Q: What does r2SCAN+rVV10 give for silicon-carbon-oxygen glass (79 at.% Si, 16 at.% C and 5 at.% O, mass density 2.410 g cm⁻³) (remark: a learned potential made the glass)?
A: The E is 136 GPa, the mean bond distance is 2.191 angstrom, the formation energy per atom is 0.0509 eV per atom and the hydrostatic stress (compression positive) is -3.2 GPa.

Task: estimate the r2SCAN+rVV10 result for silicon glass (mass density 2.215 g cm⁻³) (remark: a learned potential made the glass).
Answer: E 114 GPa, average CN 3.97, mean bond distance 2.373 angstrom, formation energy per atom 0.258 eV per atom and hydrostatic stress (compression positive) -1.9 GPa

Q: What does r2SCAN+rVV10 give for germanium-tellurium glass (38 at.% Ge and 62 at.% Te) (remark: a learned potential made the glass)?
A: The E is 22.2 GPa, the average CN is 2.75, the mean bond distance is 2.692 angstrom and the formation energy per atom is 0.0589 eV per atom.

Q: What does r2SCAN+rVV10 give for Si:H glass (5 at.% H, mass density 2.427 g cm⁻³) (remark: a learned potential made the glass)?
A: The E is 118 GPa, the average CN is 4.02, the mean bond distance is 2.334 angstrom, the formation energy per atom is 0.272 eV per atom and the hydrostatic stress (compression positive) is 3.8 GPa.

Task: estimate the r2SCAN+rVV10 result for Si₀.₆₆₇C₀.₀₉N₀.₂₄₄:H glass (22 at.% H, mass density 2.569 g cm⁻³) (remark: a learned potential made the glass).
Answer: E 146 GPa, mean bond distance 2.023 angstrom, formation energy per atom -0.200 eV per atom and hydrostatic stress (compression positive) 5.5 GPa

Q: What does r2SCAN+rVV10 give for silicon-oxygen glass (91 at.% Si and 9 at.% O, mass density 2.335 g cm⁻³) (remark: a learned potential made the glass)?
A: The E is 111 GPa, the average CN is 3.81, the mean bond distance is 2.290 angstrom, the formation energy per atom is -0.120 eV per atom and the hydrostatic stress (compression positive) is 0.21 GPa.

Q: What does r2SCAN+rVV10 give for Si:H glass (49 at.% H, mass density 1.720 g cm⁻³) (remark: a learned potential made the glass)?
A: The E is 42.1 GPa, the average CN is 3.99, the mean bond distance is 2.338 angstrom, the formation energy per atom is 0.142 eV per atom and the hydrostatic stress (compression positive) is 1.2 GPa.

Task: estimate the r2SCAN+rVV10 result for Si₀.₆₉₆C₀.₁₀₉N₀.₁₉₆:H glass (8 at.% H, mass density 2.535 g cm⁻³) (remark: a learned potential made the glass).
Answer: E 156 GPa, mean bond distance 2.065 angstrom, formation energy per atom -0.138 eV per atom and hydrostatic stress (compression positive) -0.37 GPa

Q: What does r2SCAN+rVV10 give for Si₀.₃₂₆C₀.₆₇₄:H glass (5 at.% H, mass density 2.364 g cm⁻³) (remark: a learned potential made the glass)?
A: The E is 204 GPa, the mean bond distance is 1.784 angstrom, the formation energy per atom is 0.455 eV per atom and the hydrostatic stress (compression positive) is -3.7 GPa.

Task: estimate the r2SCAN+rVV10 result for SiB₁.₂₈₆C₂.₄₇₆ glass (mass density 2.628 g cm⁻³) (remark: a learned potential made the glass).
Answer: E 297 GPa, mean bond distance 1.745 angstrom, formation energy per atom 0.277 eV per atom and hydrostatic stress (compression positive) -4.6 GPa

Q: What does r2SCAN+rVV10 give for silicon-carbon-nitrogen-oxygen glass (11 at.% Si, 69 at.% C, 13 at.% N and 7 at.% O, mass density 3.003 g cm⁻³) (remark: a learned potential made the glass)?
A: The E is 384 GPa, the average CN is 3.30, the mean bond distance is 1.541 angstrom, the formation energy per atom is 0.0598 eV per atom and the hydrostatic stress (compression positive) is 11 GPa.

Task: estimate the r2SCAN+rVV10 result for SiB₀.₁₂₄ glass (mass density 2.267 g cm⁻³) (remark: a learned potential made the glass).
Answer: E 115 GPa, mean bond distance 2.298 angstrom, formation energy per atom 0.312 eV per atom and hydrostatic stress (compression positive) -1.8 GPa

Q: What does r2SCAN+rVV10 give for Si₀.₇₀₅C₀.₁₇N₀.₁₂₅:H glass (12 at.% H, mass density 2.152 g cm⁻³) (remark: a learned potential made the glass)?
A: The E is 109 GPa, the mean bond distance is 2.095 angstrom, the formation energy per atom is 0.0427 eV per atom and the hydrostatic stress (compression positive) is -4.0 GPa.

Task: estimate the r2SCAN+rVV10 result for amorphous Si47N26B16C11 at 2.808 g/cm³ (remark: a learned potential made the glass).
Answer: E 226 GPa, mean bond distance 1.900 angstrom, formation energy per atom -0.294 eV per atom and hydrostatic stress (compression positive) 0.63 GPa

Task: estimate the r2SCAN+rVV10 result for SiN₁.₂₂₂ glass (mass density 2.805 g cm⁻³) (remark: a learned potential made the glass).
Answer: E 243 GPa, average CN 3.61, mean bond distance 1.823 angstrom, formation energy per atom -0.986 eV per atom and hydrostatic stress (compression positive) -8.7 GPa

Task: estimate the r2SCAN+rVV10 result for Si₀.₂₂₅C₀.₅₅N₀.₂₂₅:H glass (20 at.% H, mass density 2.474 g cm⁻³) (remark: a learned potential made the glass).
Answer: E 214 GPa, average CN 3.39, mean bond distance 1.640 angstrom, formation energy per atom -0.119 eV per atom and hydrostatic stress (compression positive) 2.5 GPa

Q: What does r2SCAN+rVV10 give for Si₀.₁₆₉C₀.₇₄N₀.₀₉₁:H glass (23 at.% H, mass density 1.848 g cm⁻³) (remark: a learned potential made the glass)?
A: The E is 108 GPa, the average CN is 3.25, the mean bond distance is 1.602 angstrom, the formation energy per atom is 0.148 eV per atom and the hydrostatic stress (compression positive) is 0.51 GPa.

Task: estimate the r2SCAN+rVV10 result for Si₀.₅₂₈B₀.₂₉₂C₀.₁₈:H glass (11 at.% H, mass density 2.463 g cm⁻³) (remark: a learned potential made the glass).
Answer: E 165 GPa, mean bond distance 2.021 angstrom, formation energy per atom 0.268 eV per atom and hydrostatic stress (compression positive) -0.12 GPa

Q: What does r2SCAN+rVV10 give for B₃N glass (mass density 1.995 g cm⁻³) (remark: a learned potential made the glass)?
A: The E is 211 GPa, the average CN is 4.23, the mean bond distance is 1.667 angstrom, the formation energy per atom is -0.286 eV per atom and the hydrostatic stress (compression positive) is -4.6 GPa.

Task: estimate the r2SCAN+rVV10 result for amorphous Si60H27C13 at 1.908 g/cm³ (remark: a learned potential made the glass).
Answer: E 72.9 GPa, average CN 3.91, mean bond distance 2.273 angstrom, formation energy per atom 0.197 eV per atom and hydrostatic stress (compression positive) -1.6 GPa

Q: What does r2SCAN+rVV10 give for amorphous Si33H28N28C11 at 2.725 g/cm³ (remark: a learned potential made the glass)?
A: The E is 201 GPa, the mean bond distance is 1.789 angstrom, the formation energy per atom is -0.505 eV per atom and the hydrostatic stress (compression positive) is 5.8 GPa.

Task: estimate the r2SCAN+rVV10 result for amorphous Si45H40N15 at 2.065 g/cm³ (remark: a learned potential made the glass).
Answer: E 75.9 GPa, mean bond distance 2.049 angstrom, formation energy per atom -0.179 eV per atom and hydrostatic stress (compression positive) 2.9 GPa

Task: estimate the r2SCAN+rVV10 result for SiN₀.₀₈₇ glass (mass density 2.439 g cm⁻³) (remark: a learned potential made the glass).
Answer: E 126 GPa, mean bond distance 2.275 angstrom, formation energy per atom 0.126 eV per atom and hydrostatic stress (compression positive) 1.7 GPa

Q: What does r2SCAN+rVV10 give for Si:H glass (42 at.% H, mass density 2.069 g cm⁻³) (remark: a learned potential made the glass)?
A: The E is 74.4 GPa, the average CN is 4.00, the mean bond distance is 2.319 angstrom, the formation energy per atom is 0.195 eV per atom and the hydrostatic stress (compression positive) is 5.0 GPa.